Simulation summary

ZrSi₄C₂Ge₃ (Imm2) by MACE-MPA-0 (machine-learned potential) => formation energy from the elements 0.11 eV atom⁻¹
KLiCdS₂ (P3m1) by LAK => calculated minimum direct band gap 2.469 eV
PuCl₃ (P6₃/m), (0001) plane strained biaxially by +1.5% by SOGGA => largest local spin magnetic moment μ_spin 4.999 μ_B, strain energy 1.506 meV atom⁻¹, mean in-plane stress σ_∥ (positive = tensile) 0.718 GPa
MgHgO2 (R-3m), +2.4% uniaxial strain along [0001] by rev-vdW-DF2 => volume 13.7 Å³ per atom
CsSrH₂F (P4/mmm), (001) plane strained biaxially by +1% by CHGNet 0.3.0 (machine-learned potential) => strain energy 0.787 meV atom⁻¹, mean in-plane stress σ_∥ (positive = tensile) 0.506 GPa
MgY₂ScN (P4/mmm) by PBEsol => lowest optical phonon frequency at Γ (imaginary shown as negative) 116.1 cm⁻¹, phonon-limited in-plane resistivity ρ_ab at 300 K 50.67 μΩ cm, c-axis resistivity due to electron-phonon scattering at 300 K 57.72 μΩ cm, electron-phonon mass enhancement parameter λ 0.346, average distance an electron travels between collisions at 300 K 4.249 nm
Ba₂PbF₆ (Immm), (010) plane strained biaxially by -0.8% by HSE06 => lowest optical phonon frequency at Γ (imaginary shown as negative) 19.29 cm⁻¹
Cs₃RbAs₄H₄ (P1) by PBEsol (remark: doubtful: it relaxed to a cell whose proportions differ from the given one's by over 8%) => directionally averaged hole effective mass (harmonic mean) 0.460 m_0, Voigt–Reuss–Hill shear modulus 6.55 GPa, aggregate Young's modulus Y (VRH) 16.53 GPa, max. Γ phonon freq. (computed cell) 1943 cm⁻¹, mixing energy relative to CsAsH and RbAsH in the C2/m structure 2.724 meV atom⁻¹, isotropic Poisson ratio (VRH) 0.263